We ran LDA (VWN) on PbGeSe2 [Cm, no. 8] (remark: doubtful: it includes the strain energy of another functional's geometry) and found that its enthalpy of mixing ΔH_mix from the R-3m end members GeSe and PbSe is 39.07 meV atom⁻¹.
When Te substituting for Se (site 2 of 6) in HfZrTaSe6 [P3m1] (1 in 24) is calculated with r²SCAN (remark: doubtful: it includes the strain energy of another functional's geometry), the substitution energy is 0.98 eV.